DFT results

Compound, Space group, System, Functional, Result
NbAlCo4, F-43m, -, TM, density of states within about 0.2 eV of the Fermi level 1.143 states/eV per atom; spin polarisation near the Fermi level -44.41 %; largest spin moment on one atom 0.791 μB
tetragonal Hf3ZrCN2, I4mm, lattice fixed to that of Hf3NbCN2, SG4, density of states within about 0.2 eV of the Fermi level 0.471 states/eV per atom
ZrTiP2O, C2/m, -, PBEsol, density of states within about 0.2 eV of the Fermi level 0.187 states/eV per atom
hexagonal TiVInC, P-6m2, -, BLYP, density of states within about 0.2 eV of the Fermi level 0.618 states/eV per atom
hexagonal HfTe2 (hafnium ditelluride), P63mc, (0001)-plane biaxial strain: -1%, rev-vdW-DF2, "density of states within about 0.2 eV of the Fermi level 0.316 states/eV per atom; energy relative to the unstrained cell 1.481 meV/atom; mean in-plane stress, positive in tension -0.726 GPa"
monoclinic Hg2OS, Cm, lattice fixed to that of Cd2OS, vdW-DF3-opt1, density of states within about 0.2 eV of the Fermi level 0.073 states/eV per atom
tetragonal CaAu2P4, I4/mmm, lattice fixed to that of CaNi2P4, HSE06, density of states within about 0.2 eV of the Fermi level 0.349 states/eV per atom
tetragonal Ni8Sn, I4/mmm, -, SOGGA, density of states within about 0.2 eV of the Fermi level 1.442 states/eV per atom; spin polarisation near the Fermi level -52.89 %; largest spin moment on one atom 0.354 μB
hexagonal ZrZnCu, P-6m2, lattice fixed to that of ZrAuCu, AM05+SOC, density of states within about 0.2 eV of the Fermi level 0.608 states/eV per atom; mean Fermi velocity 4.085 10⁵ m/s
SrCdSi, I-4m2, -, rev-vdW-DF2, density of states within about 0.2 eV of the Fermi level 0.544 states/eV per atom
trigonal CoNiCuSn2, P3m1, (11-20)-plane biaxial strain: +2%, HISS, "density of states within about 0.2 eV of the Fermi level 0.358 states/eV per atom; energy relative to the unstrained cell 8.675 meV/atom; mean in-plane stress, positive in tension 4.367 GPa"
CrB-type YCo, -, -, MS-B86bl, density of states within about 0.2 eV of the Fermi level 0.996 states/eV per atom; mean Fermi velocity 1.776 10⁵ m/s
tetragonal VRu2Zn, P4/mmm, -, r²SCAN+SOC, density of states within about 0.2 eV of the Fermi level 0.647 states/eV per atom; mean Fermi velocity 3.608 10⁵ m/s
trigonal TiMoSeTe3, P3m1, -, r²SCAN+rVV10, density of states within about 0.2 eV of the Fermi level 0.223 states/eV per atom
VW3CN3, P3m1, -, LDA, density of states within about 0.2 eV of the Fermi level 0.404 states/eV per atom
cubic Ni7Ge, Fm-3m, (001)-plane biaxial strain: +3.6%, HSE06, density of states within about 0.2 eV of the Fermi level 0.261 states/eV per atom; spin polarisation near the Fermi level -13.59 %; largest spin moment on one atom 1.040 μB
trigonal ZrSnSe3Te, P3m1, lattice fixed to that of ZrTiSe3Te, AM05+SOC, density of states within about 0.2 eV of the Fermi level 0.248 states/eV per atom
orthorhombic ZrTiAu, Imma, -, LDA, density of states within about 0.2 eV of the Fermi level 1.369 states/eV per atom
tetragonal SrPdZnGa2, I-4m2, -, HSE06, density of states within about 0.2 eV of the Fermi level 0.350 states/eV per atom
hexagonal Hf2N2Te, P63/mmc, -, r2SCAN, density of states within about 0.2 eV of the Fermi level 0.073 states/eV per atom
antiperovskite La3InO, Pm-3m, at 1 gigapascals, r²SCAN+SOC, density of states within about 0.2 eV of the Fermi level 0.579 states/eV per atom
V2Au, C2/m, -, WC, density of states within about 0.2 eV of the Fermi level 0.987 states/eV per atom
PtSeTe, P-3m1, -, r²SCAN+rVV10, density of states within about 0.2 eV of the Fermi level 0.357 states/eV per atom
trigonal Co2Al2Si, P-3m1, +2% uniaxial strain parallel to [0001], HSE06, "density of states within about 0.2 eV of the Fermi level 0.417 states/eV per atom; energy relative to the unstrained cell 3.520 meV/atom; uniaxial stress, positive in tension 4.654 GPa"